Simulation summary

An O atom (bonded to 3 Ga; 3.03 Å from the defect) at an O vacancy (charge 0; the missing O was bonded to 3 Ga; nearest metals Ga at 1.5 Å, Ga at 1.6 Å, Ga at 2.4 Å, In at 3.4 Å and Ga at 3.4 Å) in amorphous In-Ga mixed oxide with a molar In-to-Ga ratio of 1:1 was studied in DFT (r2SCAN) (remark: not checked against measurements; a learned potential made the glass; with the core hole its sign may differ), where its initial-state O 1s core-level binding energy shift relative to the O average in the defect-free film equals -0.36 eV and its O 1s BE shift (initial state only, same atom, defective minus pristine) equals -0.11 eV.
Within DFT (r2SCAN), an O atom (bonded to 1 In and 2 Ga; 2.29 Å from the defect) at interstitial H (charge -1; as H on metal; nearest metals In at 1.8 Å, Ga at 1.9 Å, Ga at 2.3 Å, In at 2.6 Å and Ga at 3.7 Å) in amorphous In-Ga-Zn-O (In:Ga:Zn = 3:2:1) (remark: not checked against measurements; a learned potential made the glass; usually not the lowest form at this charge; includes a lasting rearrangement of the glass; without the cell's charged background, about 0.2 eV higher per unit of positive charge; with the core hole its sign may differ) is found to have an initial-state O 1s core-level binding energy shift relative to the O average in the defect-free film of 0.49 eV and an O 1s BE shift (initial state only, same atom, defective minus pristine) of -0.14 eV.
An O atom (bonded to 1 In and 3 Zn; 3.49 Å from the defect) at an O vacancy holding one H (charge +1; as H on metal; the missing O was bonded to 3 In and 1 Zn; nearest metals Zn at 2.0 Å, In at 2.3 Å, In at 2.4 Å, In at 2.8 Å and In at 2.8 Å) in amorphous In-Ga-Zn oxide (In:Ga:Zn = 5:1:6) was studied in DFT (r2SCAN) (remark: not checked against measurements; a learned potential made the glass; without the cell's charged background, about 0.2 eV higher per unit of positive charge; with the core hole its sign may differ), where its initial-state O 1s core-level binding energy shift relative to the O average in the defect-free film equals -0.14 eV and its O 1s BE shift (initial state only, same atom, defective minus pristine) equals -0.06 eV.
An O atom (bonded to 3 In and 1 Zn; 3.34 Å from the defect) at interstitial H (charge +1; as a hydroxyl; nearest metals Zn at 2.5 Å, In at 2.7 Å, Zn at 2.7 Å, In at 2.8 Å and In at 3.5 Å) in amorphous In-Ga-Zn-O (In:Ga:Zn = 2:1:2) was studied in DFT (r2SCAN) (remark: not checked against measurements; a learned potential made the glass; includes a lasting rearrangement of the glass; without the cell's charged background, about 0.2 eV higher per unit of positive charge; with the core hole its sign may differ), where its initial-state O 1s core-level binding energy shift relative to the O average in the defect-free film equals 0.09 eV and its O 1s BE shift (initial state only, same atom, defective minus pristine) equals 0.01 eV.
An O atom (bonded to 1 In and 2 Ga; 3.82 Å from the defect) at an O vacancy (charge +2; the missing O was bonded to 2 In, 1 Ga and 1 Zn; nearest metals In at 2.0 Å, Zn at 2.0 Å, In at 2.4 Å, Ga at 2.6 Å and Ga at 3.6 Å) in amorphous In-Ga-Zn-O (In:Ga:Zn = 2:3:1) was studied in DFT (r2SCAN) (remark: not checked against measurements; a learned potential made the glass; without the cell's charged background, about 0.2 eV higher per unit of positive charge; with the core hole its sign may differ), where its initial-state O 1s core-level binding energy shift relative to the O average in the defect-free film equals 0.16 eV and its O 1s BE shift (initial state only, same atom, defective minus pristine) equals 0.07 eV.
Within DFT (r2SCAN), an O atom (neighbours Ga at 1.79 Å (which has 4 O), Ga at 1.88 Å (4 O), Ga at 1.98 Å (3 O); 3.05 Å from the defect) at an O vacancy holding one H (charge -1; as H on metal; the missing O was bonded to 3 Ga; nearest metals Ga at 1.5 Å, Ga at 1.7 Å, Ga at 2.1 Å, Zn at 3.6 Å and Ga at 3.6 Å) in amorphous Ga-Zn mixed oxide with a molar Ga-to-Zn ratio of 2:1 (remark: not checked against measurements; a learned potential made the glass; metals trap two of the electrons; without the cell's charged background, about 0.2 eV higher per unit of positive charge; with the core hole its sign may differ) is found to have an initial-state O 1s core-level binding energy shift relative to the O average in the defect-free film of -0.11 eV and an O 1s BE shift (initial state only, same atom, defective minus pristine) of -0.75 eV.
An O atom (bonded to 1 In, 2 Ga and 1 Zn; 3.85 Å from the defect) at interstitial H (charge +1; as a hydroxyl; nearest metals Ga at 2.4 Å, Ga at 2.4 Å, Ga at 2.7 Å, In at 3.1 Å and Ga at 3.1 Å) in amorphous In-Ga-Zn-O (In:Ga:Zn = 1:4:1) was studied in DFT (r2SCAN) (remark: not checked against measurements; a learned potential made the glass; without the cell's charged background, about 0.2 eV higher per unit of positive charge; with the core hole its sign may differ), where its initial-state O 1s core-level binding energy shift relative to the O average in the defect-free film equals 0.77 eV and its O 1s BE shift (initial state only, same atom, defective minus pristine) equals 0.09 eV.
Within DFT (r2SCAN), an O atom (bonded to 1 In and 2 Ga; to 2 In and 2 Ga without the defect; 2.74 Å from the defect) at interstitial H (charge -1; as H on metal; nearest metals In at 1.8 Å, In at 2.0 Å, Ga at 2.4 Å, Ga at 3.3 Å and Ga at 3.6 Å) in amorphous In-Ga mixed oxide with a molar In-to-Ga ratio of 2:1 (remark: not checked against measurements; a learned potential made the glass; usually not the lowest form at this charge; without the cell's charged background, about 0.2 eV higher per unit of positive charge; with the core hole its sign may differ) is found to have an initial-state O 1s core-level binding energy shift relative to the O average in the defect-free film of 0.31 eV and an O 1s BE shift (initial state only, same atom, defective minus pristine) of -0.53 eV.
Within DFT (r2SCAN), an O atom (bonded to 4 In; 3.10 Å from the defect) at an O vacancy (charge 0; the missing O was bonded to 3 In; nearest metals In at 1.7 Å, In at 1.8 Å, In at 2.1 Å, In at 3.5 Å and In at 3.8 Å) in amorphous In-Zn oxide (In:Zn = 5:1) (remark: not checked against measurements; a learned potential made the glass; it may ionize in a larger cell; with the core hole its sign may differ) is found to have an initial-state O 1s core-level binding energy shift relative to the O average in the defect-free film of -0.24 eV and an O 1s BE shift (initial state only, same atom, defective minus pristine) of 0.07 eV.
Within DFT (r2SCAN), an O atom (bonded to 2 In and 1 Zn; 3.45 Å from the defect) at an O vacancy with one H 3.5 Å away (charge -1; as H on metal; the missing O was bonded to 1 In and 3 Zn; the metals nearest to the vacant site are In at 1.6 Å, In at 1.8 Å, Zn at 2.0 Å, Zn at 3.6 Å and In at 3.9 Å) in amorphous InGaZnO4 cooled from the melt at 270 K/ps (remark: not checked against measurements; a learned potential made the glass; metals trap two of the electrons, and in HSE06 such forms are almost never as stable as charge +1; includes a lasting rearrangement of the glass; without the cell's charged background, about 0.2 eV higher per unit of positive charge; with the core hole its sign may differ) is found to have an initial-state O 1s core-level binding energy shift relative to the O average in the defect-free film of -0.08 eV and an O 1s BE shift (initial state only, same atom, defective minus pristine) of 0.11 eV.
Within DFT (r2SCAN), an O atom (bonded to 3 In and 1 Zn; 3.99 Å from the defect) at interstitial H (charge -1; as H on metal; nearest metals In at 1.8 Å, Zn at 2.0 Å, Ga at 2.7 Å, In at 2.8 Å and Zn at 2.9 Å) in amorphous In-Ga-Zn oxide (In:Ga:Zn = 3:1:2) (remark: not checked against measurements; a learned potential made the glass; usually not the lowest form at this charge; includes a lasting rearrangement of the glass; without the cell's charged background, about 0.2 eV higher per unit of positive charge; with the core hole its sign may differ) is found to have an initial-state O 1s core-level binding energy shift relative to the O average in the defect-free film of 0.16 eV and an O 1s BE shift (initial state only, same atom, defective minus pristine) of 0.11 eV.
Within DFT (r2SCAN), an O atom (bonded to 1 In and 2 Ga; 2.84 Å from the defect) at an O vacancy holding one H (charge +1; as H on metal; the missing O was bonded to 2 Ga and 1 Zn; nearest metals Ga at 1.7 Å, Zn at 2.2 Å, Ga at 2.9 Å, Ga at 3.0 Å and Zn at 3.3 Å) in amorphous In-Ga-Zn-O (In:Ga:Zn = 1:2:1) (remark: not checked against measurements; a learned potential made the glass; includes a lasting rearrangement of the glass; without the cell's charged background, about 0.2 eV higher per unit of positive charge; with the core hole its sign may differ) is found to have an initial-state O 1s core-level binding energy shift relative to the O average in the defect-free film of 0.06 eV and an O 1s BE shift (initial state only, same atom, defective minus pristine) of 0.07 eV.
An O atom (neighbours Zn at 1.95 Å (which has 5 O), Zn at 2.00 Å (4 O), In at 2.11 Å (5 O), In at 2.28 Å (5 O); 3.44 Å from the defect) at an O vacancy holding one H (charge -1; as H on metal; the missing O was bonded to 1 In and 3 Zn; nearest metals Zn at 1.9 Å, Zn at 2.0 Å, Zn at 2.1 Å, In at 2.2 Å and Zn at 3.1 Å) in amorphous In-Zn oxide (In:Zn = 1:3) was studied in DFT (r2SCAN) (remark: not checked against measurements; a learned potential made the glass; it may ionize in a larger cell; metals trap two of the electrons, and in HSE06 such forms are almost never as stable as charge +1; without the cell's charged background, about 0.2 eV higher per unit of positive charge; with the core hole its sign may differ), where its initial-state O 1s core-level binding energy shift relative to the O average in the defect-free film equals -0.34 eV and its O 1s BE shift (initial state only, same atom, defective minus pristine) equals -0.27 eV.
An O atom (bonded to 2 In and 1 Ga; 3.44 Å from the defect) at interstitial H (charge +1; as a hydroxyl; nearest metals Ga at 2.5 Å, Ga at 2.6 Å, In at 2.8 Å, Ga at 2.8 Å and In at 2.9 Å) in amorphous In-Ga mixed oxide with a molar In-to-Ga ratio of 1:5 was studied in DFT (r2SCAN) (remark: not checked against measurements; a learned potential made the glass; without the cell's charged background, about 0.2 eV higher per unit of positive charge; with the core hole its sign may differ), where its initial-state O 1s core-level binding energy shift relative to the O average in the defect-free film equals -0.34 eV and its O 1s BE shift (initial state only, same atom, defective minus pristine) equals 0.33 eV.
Within DFT (r2SCAN), an O atom (bonded to 1 In and 3 Zn; 2.90 Å from the defect) at an O vacancy holding one H (charge -1; as H on metal; the missing O was bonded to 3 In and 2 Zn; nearest metals In at 1.8 Å, Zn at 2.1 Å, In at 2.3 Å, In at 2.8 Å and Zn at 2.9 Å) in amorphous In-Zn oxide (In:Zn = 1:2) (remark: not checked against measurements; a learned potential made the glass; it may ionize in a larger cell; metals trap two of the electrons, and in HSE06 such forms are almost never as stable as charge +1; without the cell's charged background, about 0.2 eV higher per unit of positive charge; with the core hole its sign may differ) is found to have an initial-state O 1s core-level binding energy shift relative to the O average in the defect-free film of 0.39 eV and an O 1s BE shift (initial state only, same atom, defective minus pristine) of 0.32 eV.
Within DFT (r2SCAN), an O atom (bonded to 2 In and 1 Zn; 3.57 Å from the defect) at an O vacancy holding one H (charge +1; as H on metal; the missing O was bonded to 1 In and 2 Ga; nearest metals Ga at 1.9 Å, Ga at 2.2 Å, In at 2.8 Å, In at 3.4 Å and In at 3.5 Å) in amorphous In-Ga-Zn oxide (In:Ga:Zn = 3:1:1) (remark: not checked against measurements; a learned potential made the glass; without the cell's charged background, about 0.2 eV higher per unit of positive charge; with the core hole its sign may differ) is found to have an initial-state O 1s core-level binding energy shift relative to the O average in the defect-free film of -0.27 eV and an O 1s BE shift (initial state only, same atom, defective minus pristine) of -0.04 eV.